With a hydrogen-like model (on r2SCAN's band mass), we obtain for sodium in an interstitial position in Ba1 O12 Sr3 Ti4 (I4mm) (remark: a hydrogen-like estimate) a defect's donor level, below the conduction-band bottom of 0.00 eV and a defect's deepest level, from the nearer band edge of 0.00 eV.
Calculations on a beryllium interstitial in wurtzite beryllium monoxide with r2SCAN, against HSE06's band edges yield a defect's donor level, below the conduction-band bottom of 2.81 eV and a defect's deepest level, from the nearer band edge of 3.15 eV.
Calculations on lead substituting for bismuth in sillenite bismuth silicon oxide with r2SCAN, against HSE06's band edges yield a defect's donor level, below the conduction-band bottom of 2.71 eV, a defect's deepest level, from the nearer band edge of 0.90 eV and a defect's acceptor level, above the valence-band top of 0.90 eV.
With r2SCAN, against HSE06's band edges, we obtain for manganese substituting for silicon in 2H-carborundum (P63mc) a defect's donor level, below the conduction-band bottom of 1.77 eV, a defect's acceptor level, above the valence-band top of 1.92 eV and a defect's deepest level, from the nearer band edge of 1.40 eV.
Calculations on cobalt substituting for boron in cubic boron nitride with r2SCAN, against HSE06's band edges yield a defect's donor level, below the conduction-band bottom of 4.07 eV, a defect's acceptor level, above the valence-band top of 2.78 eV and a defect's deepest level, from the nearer band edge of 2.78 eV.
With r2SCAN, against HSE06's band edges, we obtain for technetium substituting for tantalum in Li1 O8 Ta3 (P21/c) a defect's donor level, below the conduction-band bottom of 2.83 eV, a defect's acceptor level, above the valence-band top of 2.56 eV and a defect's deepest level, from the nearer band edge of 2.56 eV.
Calculations on rhodium substituting for platinum in Br6 Pb1 Pt1 (C2/c) with r2SCAN+rVV10, against HSE06's band edges yield a defect's donor level, below the conduction-band bottom of 2.06 eV, a defect's acceptor level, above the valence-band top of 0.95 eV and a defect's deepest level, from the nearer band edge of 0.95 eV.
Calculations on interstitial Zn in Sr2Zr7O16 (R-3) with r2SCAN, against HSE06's band edges yield a defect's donor level, below the conduction-band bottom of 1.34 eV and a defect's deepest level, from the nearer band edge of 1.34 eV.